Computed values

r²SCAN with spin–orbit coupling gives holes in C12H8O14Sr2 in P-1 a Seebeck coefficient at 600 K and a carrier concentration of 1e+18 cm⁻³ of 700 uV/K, a Seebeck coefficient at 600 K and a carrier concentration of 1e+19 cm⁻³ of 502 uV/K, a Seebeck coefficient at 600 K and a carrier concentration of 1e+20 cm⁻³ of 304 uV/K and a Seebeck coefficient at 600 K and a carrier concentration of 1e+21 cm⁻³ of 106 uV/K.
r²SCAN with spin–orbit coupling predicts that electrons in zinc-blende boron phosphide has a Seebeck coefficient at 600 K and a carrier concentration of 1e+18 cm⁻³ of -621 uV/K, a Seebeck coefficient at 600 K and a carrier concentration of 1e+19 cm⁻³ of -423 uV/K, a Seebeck coefficient at 600 K and a carrier concentration of 1e+20 cm⁻³ of -231 uV/K and a Seebeck coefficient at 600 K and a carrier concentration of 1e+21 cm⁻³ of -78 uV/K.
HSE06 with spin–orbit coupling gives holes in SrGe2O5 in P-1 a Seebeck coefficient at 600 K and a carrier concentration of 1e+18 cm⁻³ of 777 uV/K, a Seebeck coefficient at 600 K and a carrier concentration of 1e+19 cm⁻³ of 579 uV/K, a Seebeck coefficient at 600 K and a carrier concentration of 1e+20 cm⁻³ of 380 uV/K and a Seebeck coefficient at 600 K and a carrier concentration of 1e+21 cm⁻³ of 182 uV/K.
HSE06 with spin–orbit coupling gives holes in Sr2Hf7O16 in R-3 a Seebeck coefficient at 600 K and a carrier concentration of 1e+18 cm⁻³ of 733 uV/K, a Seebeck coefficient at 600 K and a carrier concentration of 1e+19 cm⁻³ of 535 uV/K, a Seebeck coefficient at 600 K and a carrier concentration of 1e+20 cm⁻³ of 337 uV/K and a Seebeck coefficient at 600 K and a carrier concentration of 1e+21 cm⁻³ of 149 uV/K.
HSE06 with spin–orbit coupling predicts that electrons in wurtzite cadmium sulfide in P6_3mc has a Seebeck coefficient at 600 K and a carrier concentration of 1e+18 cm⁻³ of -362 uV/K, a Seebeck coefficient at 600 K and a carrier concentration of 1e+19 cm⁻³ of -177 uV/K and a Seebeck coefficient at 600 K and a carrier concentration of 1e+20 cm⁻³ of -55 uV/K.
r²SCAN with spin–orbit coupling gives holes in Sr5Mo2N7 in P-1 (remark: The undoped crystal's own electrons and holes change the coefficient by 10 μV/K or more up to 10¹⁸ per cm³ at 900 K, and the second set's often at heavier doping and lower temperature too. Those values hang on the gap, and on giving electrons and holes the same relaxation time. r2SCAN usually makes a gap too narrow. HSE06 gives these bands a gap of 2.09 eV; The holes are so heavy that they may hop rather than move in bands, which the calculation assumes) a Seebeck coefficient at 600 K and a carrier concentration of 1e+18 cm⁻³ of 696 uV/K, a Seebeck coefficient at 600 K and a carrier concentration of 1e+19 cm⁻³ of 497 uV/K, a Seebeck coefficient at 600 K and a carrier concentration of 1e+20 cm⁻³ of 298 uV/K and a Seebeck coefficient at 600 K and a carrier concentration of 1e+21 cm⁻³ of 80 uV/K.
r²SCAN with spin–orbit coupling gives electrons in NaVO2F2 in P2_1 a Seebeck coefficient at 600 K and a carrier concentration of 1e+18 cm⁻³ of -819 uV/K, a Seebeck coefficient at 600 K and a carrier concentration of 1e+19 cm⁻³ of -620 uV/K, a Seebeck coefficient at 600 K and a carrier concentration of 1e+20 cm⁻³ of -422 uV/K and a Seebeck coefficient at 600 K and a carrier concentration of 1e+21 cm⁻³ of -220 uV/K.
r²SCAN with spin–orbit coupling gives holes in Ca3PN in Pm-3m a Seebeck coefficient at 600 K and a carrier concentration of 1e+18 cm⁻³ of 565 uV/K, a Seebeck coefficient at 600 K and a carrier concentration of 1e+19 cm⁻³ of 368 uV/K, a Seebeck coefficient at 600 K and a carrier concentration of 1e+20 cm⁻³ of 185 uV/K and a Seebeck coefficient at 600 K and a carrier concentration of 1e+21 cm⁻³ of 62 uV/K.
HSE06 with spin–orbit coupling gives electrons in AgHg2AlSe4 in I-42m a Seebeck coefficient at 600 K and a carrier concentration of 1e+18 cm⁻³ of -288 uV/K and a Seebeck coefficient at 600 K and a carrier concentration of 1e+19 cm⁻³ of -122 uV/K.
r²SCAN with spin–orbit coupling gives electrons in thallium(I) arsenate in P6_3 a Seebeck coefficient at 600 K and a carrier concentration of 1e+18 cm⁻³ of -638 uV/K, a Seebeck coefficient at 600 K and a carrier concentration of 1e+19 cm⁻³ of -443 uV/K, a Seebeck coefficient at 600 K and a carrier concentration of 1e+20 cm⁻³ of -267 uV/K and a Seebeck coefficient at 600 K and a carrier concentration of 1e+21 cm⁻³ of -112 uV/K.
HSE06 with spin–orbit coupling gives electrons in Bi2Ge3Se6 in R3m a Seebeck coefficient at 600 K and a carrier concentration of 1e+18 cm⁻³ of -7 uV/K, a Seebeck coefficient at 600 K and a carrier concentration of 1e+19 cm⁻³ of -7 uV/K, a Seebeck coefficient at 600 K and a carrier concentration of 1e+20 cm⁻³ of -8 uV/K and a Seebeck coefficient at 600 K and a carrier concentration of 1e+21 cm⁻³ of -21 uV/K.
r²SCAN with spin–orbit coupling gives holes in Bi14O16(SeO4)5 in C2 (remark: The holes are so heavy that they may hop rather than move in bands, which the calculation assumes) a Seebeck coefficient at 600 K and a carrier concentration of 1e+18 cm⁻³ of 734 uV/K, a Seebeck coefficient at 600 K and a carrier concentration of 1e+19 cm⁻³ of 536 uV/K, a Seebeck coefficient at 600 K and a carrier concentration of 1e+20 cm⁻³ of 339 uV/K and a Seebeck coefficient at 600 K and a carrier concentration of 1e+21 cm⁻³ of 151 uV/K.
r²SCAN with spin–orbit coupling gives holes in Hg2(H4TeO6)(H6TeO6)·2H2O in P-1 a Seebeck coefficient at 600 K and a carrier concentration of 1e+18 cm⁻³ of 720 uV/K, a Seebeck coefficient at 600 K and a carrier concentration of 1e+19 cm⁻³ of 521 uV/K, a Seebeck coefficient at 600 K and a carrier concentration of 1e+20 cm⁻³ of 324 uV/K and a Seebeck coefficient at 600 K and a carrier concentration of 1e+21 cm⁻³ of 131 uV/K.
r²SCAN with spin–orbit coupling gives electrons in ZnIn2SnO6 in R3 a Seebeck coefficient at 600 K and a carrier concentration of 1e+18 cm⁻³ of -382 uV/K, a Seebeck coefficient at 600 K and a carrier concentration of 1e+19 cm⁻³ of -194 uV/K and a Seebeck coefficient at 600 K and a carrier concentration of 1e+20 cm⁻³ of -61 uV/K.
HSE06 with spin–orbit coupling gives holes in K5AuAs2 in P6_3/mmc a Seebeck coefficient at 600 K and a carrier concentration of 1e+18 cm⁻³ of 784 uV/K, a Seebeck coefficient at 600 K and a carrier concentration of 1e+19 cm⁻³ of 587 uV/K, a Seebeck coefficient at 600 K and a carrier concentration of 1e+20 cm⁻³ of 389 uV/K and a Seebeck coefficient at 600 K and a carrier concentration of 1e+21 cm⁻³ of 187 uV/K.
HSE06 with spin–orbit coupling gives holes in vanadium pentoxide in C2/m a Seebeck coefficient at 600 K and a carrier concentration of 1e+18 cm⁻³ of 807 uV/K, a Seebeck coefficient at 600 K and a carrier concentration of 1e+19 cm⁻³ of 609 uV/K, a Seebeck coefficient at 600 K and a carrier concentration of 1e+20 cm⁻³ of 411 uV/K and a Seebeck coefficient at 600 K and a carrier concentration of 1e+21 cm⁻³ of 214 uV/K.
r²SCAN with spin–orbit coupling gives holes in SrAg6F8 in R-3 (remark: The undoped crystal's own electrons and holes change the coefficient by 10 μV/K or more up to 10¹⁸ per cm³ at 600 K and up to 10¹⁹ at 900 K, and the second set's often at heavier doping and lower temperature too. Those values, of which some even have their sign reversed, hang on the gap, and on giving electrons and holes the same relaxation time. r2SCAN usually makes a gap too narrow. HSE06 gives these bands a gap of 2.39 eV; The holes are so heavy that they may hop rather than move in bands, which the calculation assumes) a Seebeck coefficient at 600 K and a carrier concentration of 1e+18 cm⁻³ of 887 uV/K, a Seebeck coefficient at 600 K and a carrier concentration of 1e+19 cm⁻³ of 703 uV/K, a Seebeck coefficient at 600 K and a carrier concentration of 1e+20 cm⁻³ of 505 uV/K and a Seebeck coefficient at 600 K and a carrier concentration of 1e+21 cm⁻³ of 310 uV/K.
HSE06 with spin–orbit coupling predicts that holes in Mg3Sn2O7 in Cmc2_1 (remark: The holes are so heavy that they may hop rather than move in bands, which the calculation assumes) has a Seebeck coefficient at 600 K and a carrier concentration of 1e+18 cm⁻³ of 854 uV/K, a Seebeck coefficient at 600 K and a carrier concentration of 1e+19 cm⁻³ of 656 uV/K, a Seebeck coefficient at 600 K and a carrier concentration of 1e+20 cm⁻³ of 458 uV/K and a Seebeck coefficient at 600 K and a carrier concentration of 1e+21 cm⁻³ of 259 uV/K.
r²SCAN with spin–orbit coupling predicts that electrons in Ca2LaAgSe4 in P2/m has a Seebeck coefficient at 600 K and a carrier concentration of 1e+18 cm⁻³ of -576 uV/K, a Seebeck coefficient at 600 K and a carrier concentration of 1e+19 cm⁻³ of -379 uV/K, a Seebeck coefficient at 600 K and a carrier concentration of 1e+20 cm⁻³ of -188 uV/K and a Seebeck coefficient at 600 K and a carrier concentration of 1e+21 cm⁻³ of -37 uV/K.
r²SCAN with spin–orbit coupling predicts that electrons in Cd4SiS6 in Cc has a Seebeck coefficient at 600 K and a carrier concentration of 1e+18 cm⁻³ of -394 uV/K, a Seebeck coefficient at 600 K and a carrier concentration of 1e+19 cm⁻³ of -205 uV/K and a Seebeck coefficient at 600 K and a carrier concentration of 1e+20 cm⁻³ of -70 uV/K.
r²SCAN with spin–orbit coupling gives holes in K2(HCO3)F·H2O in P2_1/m (remark: The holes are so heavy that they may hop rather than move in bands, which the calculation assumes) a Seebeck coefficient at 600 K and a carrier concentration of 1e+18 cm⁻³ of 827 uV/K, a Seebeck coefficient at 600 K and a carrier concentration of 1e+19 cm⁻³ of 629 uV/K, a Seebeck coefficient at 600 K and a carrier concentration of 1e+20 cm⁻³ of 430 uV/K and a Seebeck coefficient at 600 K and a carrier concentration of 1e+21 cm⁻³ of 226 uV/K.
r²SCAN with spin–orbit coupling predicts that holes in NdTeCl in P4/nmm (remark: The undoped crystal's own electrons and holes change the coefficient by 10 μV/K or more up to 10¹⁸ per cm³ at 600 K and up to 10¹⁹ at 900 K, and the second set's often at heavier doping and lower temperature too. Those values hang on the gap, and on giving electrons and holes the same relaxation time. r2SCAN usually makes a gap too narrow. In the DFT code and without spin-orbit coupling, HSE06 gives these bands a gap of 1.00 eV) has a Seebeck coefficient at 600 K and a carrier concentration of 1e+18 cm⁻³ of 374 uV/K, a Seebeck coefficient at 600 K and a carrier concentration of 1e+19 cm⁻³ of 314 uV/K, a Seebeck coefficient at 600 K and a carrier concentration of 1e+20 cm⁻³ of 150 uV/K and a Seebeck coefficient at 600 K and a carrier concentration of 1e+21 cm⁻³ of 48 uV/K.
HSE06 with spin–orbit coupling predicts that electrons in ZnBeTe2 in P-4m2 has a Seebeck coefficient at 600 K and a carrier concentration of 1e+18 cm⁻³ of -478 uV/K, a Seebeck coefficient at 600 K and a carrier concentration of 1e+19 cm⁻³ of -290 uV/K, a Seebeck coefficient at 600 K and a carrier concentration of 1e+20 cm⁻³ of -166 uV/K and a Seebeck coefficient at 600 K and a carrier concentration of 1e+21 cm⁻³ of -91 uV/K.
r²SCAN with spin–orbit coupling gives electrons in CuGa3As2Se2 in P-4m2 (remark: The undoped crystal's own electrons and holes change the coefficient by 10 μV/K or more up to 10¹⁸ per cm³ at 600 K and up to 10¹⁹ at 900 K, and the second set's often at heavier doping and lower temperature too. Those values hang on the gap, and on giving electrons and holes the same relaxation time. r2SCAN usually makes a gap too narrow. HSE06 gives these bands a gap of 0.91 eV) a Seebeck coefficient at 600 K and a carrier concentration of 1e+18 cm⁻³ of -192 uV/K, a Seebeck coefficient at 600 K and a carrier concentration of 1e+19 cm⁻³ of -110 uV/K and a Seebeck coefficient at 600 K and a carrier concentration of 1e+20 cm⁻³ of -90 uV/K.
HSE06 with spin–orbit coupling predicts that holes in BaSrYNbO6 in P-1 has a Seebeck coefficient at 600 K and a carrier concentration of 1e+18 cm⁻³ of 841 uV/K, a Seebeck coefficient at 600 K and a carrier concentration of 1e+19 cm⁻³ of 643 uV/K, a Seebeck coefficient at 600 K and a carrier concentration of 1e+20 cm⁻³ of 445 uV/K and a Seebeck coefficient at 600 K and a carrier concentration of 1e+21 cm⁻³ of 247 uV/K.
r²SCAN with spin–orbit coupling gives holes in KTlO2 in R-3m (remark: The undoped crystal's own electrons and holes change the coefficient by 10 μV/K or more up to 10¹⁸ per cm³ at 900 K, and the second set's often at heavier doping and lower temperature too. Those values hang on the gap, and on giving electrons and holes the same relaxation time. r2SCAN usually makes a gap too narrow. HSE06 gives these bands a gap of 2.04 eV) a Seebeck coefficient at 600 K and a carrier concentration of 1e+18 cm⁻³ of 848 uV/K, a Seebeck coefficient at 600 K and a carrier concentration of 1e+19 cm⁻³ of 649 uV/K, a Seebeck coefficient at 600 K and a carrier concentration of 1e+20 cm⁻³ of 452 uV/K and a Seebeck coefficient at 600 K and a carrier concentration of 1e+21 cm⁻³ of 260 uV/K.
r²SCAN with spin–orbit coupling predicts that electrons in InAlS3 in Cmc2_1 has a Seebeck coefficient at 600 K and a carrier concentration of 1e+18 cm⁻³ of -530 uV/K, a Seebeck coefficient at 600 K and a carrier concentration of 1e+19 cm⁻³ of -339 uV/K, a Seebeck coefficient at 600 K and a carrier concentration of 1e+20 cm⁻³ of -192 uV/K and a Seebeck coefficient at 600 K and a carrier concentration of 1e+21 cm⁻³ of -108 uV/K.
HSE06 with spin–orbit coupling gives holes in sodalite-type Ca4Al6O12S in I-43m (remark: The holes are so heavy that they may hop rather than move in bands, which the calculation assumes) a Seebeck coefficient at 600 K and a carrier concentration of 1e+18 cm⁻³ of 823 uV/K, a Seebeck coefficient at 600 K and a carrier concentration of 1e+19 cm⁻³ of 624 uV/K, a Seebeck coefficient at 600 K and a carrier concentration of 1e+20 cm⁻³ of 425 uV/K and a Seebeck coefficient at 600 K and a carrier concentration of 1e+21 cm⁻³ of 222 uV/K.
r²SCAN with spin–orbit coupling gives holes in Mg2Rh5AlB2 in P4/mbm (remark: The undoped crystal's own electrons and holes change the coefficient by 10 μV/K or more up to 10²¹ per cm³ at 300 K, up to 10²¹ at 600 K and up to 10²¹ at 900 K, and the second set's often at heavier doping and lower temperature too. Those values hang on the overlap, and on giving electrons and holes the same relaxation time. r2SCAN can close a real gap) a Seebeck coefficient at 600 K and a carrier concentration of 1e+18 cm⁻³ of 16 uV/K, a Seebeck coefficient at 600 K and a carrier concentration of 1e+19 cm⁻³ of 16 uV/K, a Seebeck coefficient at 600 K and a carrier concentration of 1e+20 cm⁻³ of 16 uV/K and a Seebeck coefficient at 600 K and a carrier concentration of 1e+21 cm⁻³ of 14 uV/K.
HSE06 with spin–orbit coupling predicts that holes in Tl2TeCl6 in Fm-3m has a Seebeck coefficient at 600 K and a carrier concentration of 1e+18 cm⁻³ of 774 uV/K, a Seebeck coefficient at 600 K and a carrier concentration of 1e+19 cm⁻³ of 575 uV/K, a Seebeck coefficient at 600 K and a carrier concentration of 1e+20 cm⁻³ of 376 uV/K and a Seebeck coefficient at 600 K and a carrier concentration of 1e+21 cm⁻³ of 173 uV/K.
r²SCAN with spin–orbit coupling predicts that electrons in AgHfVO5 in C2/c has a Seebeck coefficient at 600 K and a carrier concentration of 1e+18 cm⁻³ of -696 uV/K, a Seebeck coefficient at 600 K and a carrier concentration of 1e+19 cm⁻³ of -499 uV/K, a Seebeck coefficient at 600 K and a carrier concentration of 1e+20 cm⁻³ of -305 uV/K and a Seebeck coefficient at 600 K and a carrier concentration of 1e+21 cm⁻³ of -135 uV/K.
HSE06 with spin–orbit coupling predicts that holes in SnGe2F6 in C2/c has a Seebeck coefficient at 600 K and a carrier concentration of 1e+18 cm⁻³ of 726 uV/K, a Seebeck coefficient at 600 K and a carrier concentration of 1e+19 cm⁻³ of 527 uV/K, a Seebeck coefficient at 600 K and a carrier concentration of 1e+20 cm⁻³ of 330 uV/K and a Seebeck coefficient at 600 K and a carrier concentration of 1e+21 cm⁻³ of 135 uV/K.